undercoordinated Si atom with three O neighbours near the interface of 4H-SiC/SiO₂ on the polar faces of the 4H-SiC, 4.6 Å into the amorphous SiO2 from interface 1, the Si face, (0001), of 4H-SiC against SiO2, total charge 0, reaction: Si-H + H2S → Si-SH + H2
functional: HSE
remark: one path at one site in one model; an end point may not be fully relaxed; not checked against measurements
activation energy of the forward reaction: 2.00 eV

gas-phase dissociative ionization e⁻ + V(OH)(OEt)3 → V(OEt)3 + OH⁺ + 2 e⁻
functional: r2SCAN-D4//ωB97X-D3(BJ)
remark: not checked against measurements
thermodynamic threshold (T = 0 K): 17.25 eV

amorphous oxide with a metal composition of In:Ga:Zn = 1:4:1, O atom (bonded to 1 In and 2 Ga; 2.76 Å from the defect) at an O vacancy holding one H (charge +1; as H on metal; the missing O was bonded to 1 In, 2 Ga and 1 Zn; nearest metals Ga at 1.8 Å, In at 2.3 Å, Ga at 2.8 Å, Zn at 2.9 Å and Zn at 3.2 Å)
functional: r²SCAN
remark: not checked against measurements; a learned potential made the glass; without the cell's charged background, about 0.2 eV higher per unit of positive charge; with the core hole its sign may differ
O 1s binding energy shift in the initial-state approximation, relative to the O mean in the pristine film: 0.09 eV
ΔE_B(O 1s, initial state) with respect to the same site in the defect-free cell: 0.50 eV

silanol-terminated SiO₂ (α-cristobalite, (101) face) with 4.9 single ≡Si–OH sites per nm², N atom (in C2H7Cl2HfN2; bonded to N, 2 C and Hf) of the adsorbed product of the step O-HfCl3* + Me2NNH2 → O-HfCl2(NHNMe2)* + HCl (earlier: HfCl4 binds at O-H and loses Cl as HCl), surface coverage 0.61 nm⁻²
functional: HSE06 ΔSCF on r2SCAN+rVV10 geometries
remark: its lab check passed, but had no case like this; the product may have lower forms
N 1s core-level binding energy (CLBE, from the surface's pre-adsorption vacuum level, aligned to one measured peak): 406.08 eV

amorphous oxide with a metal composition of In:Ga:Zn = 1:1:4, O atom (bonded to 1 In and 2 Zn; 3.01 Å from the defect) at an O vacancy holding one H (charge +1; as H on metal; the missing O was bonded to 1 In, 1 Ga and 2 Zn; nearest metals Ga at 1.8 Å, Zn at 2.0 Å, In at 2.5 Å, Zn at 2.6 Å and Ga at 3.2 Å)
functional: r²SCAN
remark: such values missed their lab check; a learned potential made the glass
¹⁷O QCC (C_Q): 5.65 MHz
EFG asymmetry parameter η: 0.61

Al₂SiO₅ in non-crystalline form, reaction Si-O + HCl → Si-Cl + H-O of one molecule with one Si-O bond, representative scissile bond of 1.61 Å, attacked Si center 4-fold coordinated by O, departing O 2-fold by Si with a bond angle of 144°
functional: PBE0-D3(BJ) on r2SCAN+rVV10 geometries
remark: barely checked against measurements; a learned potential made the glass; other bonds change too; probably about 0.2 eV too low, to judge by coupled cluster on molecules; the search is unsure in glasses with a metal; includes the molecule's move from another atom, where it may react more easily
activation energy E_a from the lowest-energy pre-reaction state at the bond: 2.76 eV

product complex of the vapor-phase ligand redistribution MoH₂(O)Cl₂ + AlH₃ → MoH₃(O)Cl + AlH₂Cl, multiplicity: singlet
functional: ωB97X-V
molybdenum–aluminum interatomic distance for the additional bond joining the reactants: 3.00 Å
Mo-Al Mayer bond order (extra bond between the reactants): 0.25
molybdenum–hydrogen interatomic distance for the additional bond joining the reactants: 1.83 Å
Mo-H Mayer bond order (extra bond between the reactants): 0.54
chlorine–aluminum interatomic distance for the additional bond joining the reactants: 2.23 Å
Cl-Al Mayer bond order (extra bond between the reactants): 0.73

amorphous In-Zn-O with In:Zn = 1:2, Zn atom (neighbours O at 1.96, 2.00, 2.03 and 2.04 Å; nearest metal Zn at 2.60 Å; 2.56 Å from the defect) at interstitial H (charge +1; as a hydroxyl; nearest metals Zn at 2.5 Å, Zn at 2.6 Å, Zn at 2.6 Å, Zn at 2.7 Å and Zn at 2.9 Å)
functional: LAK ΔSCF on r2SCAN geometries
remark: not checked against measurements; a learned potential made the glass; without the cell's charged background, about 0.2 eV higher per unit of positive charge
Zn 2p binding energy relative to the average for zinc in the defect-free film: 0.35 eV

the reactant complex of the gas-phase ligand exchange W((CH3)3CN)2(N(CH3)2)2 + AlH3 → WH((CH3)3CN)2(N(CH3)2) + AlH2(N(CH3)2), singlet
functional: PBE0-D3(BJ)//ωB97X-D3(BJ)
remark: not checked against measurements
H_rel (298 K, separated reactants as zero): -147.5 kJ mol⁻¹

a single Ti adatom on bare InAs(110)
functional: r2SCAN+rVV10
remark: this method missed its lab check on metal adatoms; the adatom is metastable, as it's lower once it enters or rearranges the surface; it lies within the top layers, so is no ordinary adatom; functionals disagree on its spin
adsorption energy relative to the free atom (negative = bound): -3.468 eV

gas-phase dissociative ionization e⁻ + Co(CO)2(NO)(PMe3) → Co(CO)(NO)(PMe3) + CO⁺ + 2 e⁻
functional: ωB97M-V//ωB97X-D3(BJ)
remark: not checked against measurements; spin-contaminated
thermodynamic threshold (T = 0 K): 15.47 eV

monoclinic ZrO₂ (space group P2₁/c), Si_{Zr}-V_{O} associate, charge +1, spin 1/2, on the O site with 3 Zr at a mean 2.09 Å, about C1 symmetry, nucleus: O with 1 Si at 1.68 Å and 2 Zr at 2.20 to 2.24 Å, 3.78 Å from the atom with the most spin
functional: r2SCAN on HSE06 geometries
remark: this charge is never the stable one; in a test radical the isotropic part was over 25% off the all-electron value
¹⁷O hyperfine coupling (A_xx + A_yy + A_zz)/3: -5.32 MHz
anisotropic part b of the ¹⁷O hyperfine interaction (A∥ = a_iso + 2b): -1.50 MHz

crystalline AlSb (F-43m) containing 6.25 C_Al impurities per hundred Al sites (1.1×10²¹ cm⁻³), regular array of uncharged dopant atoms, r2SCAN+rVV10-optimized cell of the undoped host, spin-orbit effects omitted
functional: TASK on r2SCAN geometries
remark: not checked against measurements
net magnetic moment per dopant: 0.84 μB
local spin moment m_C: 0.11 μB
magnetic moment μ_NN on the neighbors of C: 0.27 μB

COOH on Ir(111) with 2.5 Me-amd nm⁻² preadsorbed, 1.61 nm² cell, Me-amd: N,N'-dimethylacetamidinate
functional: r2SCAN+rVV10//rev-vdW-DF2
remark: the same calculation in rev-vdW-DF2 missed its lab check on clean surfaces; the clean surface's cell may differ in width
shift in adsorption energy vs. the clean surface (positive if weaker): 0.14 eV

reaction AlH2(EtCp)* → AlH(EtCp)* + H* on Al/Co-terminated CoAl(110)
functional: optB88-vdW//rev-vdW-DF2
remark: the same calculation in rev-vdW-DF2 missed its lab check; an adsorbate's ring lies on the surface, and has nearly left its metal
activation energy from the adsorbed reactant: 0.06 eV

breaking of the Al-O bond in a cluster model of Al₂O₃, Al(OH)F(H₂O)-OAl(OH)₂(H₂O), on reaction with HCl in the aqueous phase, microsolvated by 3 additional H2O, c(preassociated etchant) = 1 mol/L, entering ligand first adds to the metal center
functional: ωB97M-V/SMD//B3LYP-D4
remark: this method missed its lab check; the metal has fewer neighbors than in many solids, so may react far more easily than its film; the metal may hold too few waters; ωB97M-V's barriers on metals are below measured ones; forms with a further bridge, which can be much lower, were left out
gas-phase electronic term ΔE‡_gas of the Gibbs energy of activation at 25 °C: 78.2 kJ mol⁻¹
continuum solvation contribution to the Gibbs energy of activation at 25 °C: -8.9 kJ mol⁻¹
zero-point correction to the Gibbs free energy barrier at 25 °C: -4.4 kJ mol⁻¹
thermal enthalpy correction to ΔG‡ (excluding ZPE) at 25 °C: 1.2 kJ mol⁻¹
entropic contribution (−TΔS‡) to the Gibbs free energy of activation at 25 °C: -3.1 kJ mol⁻¹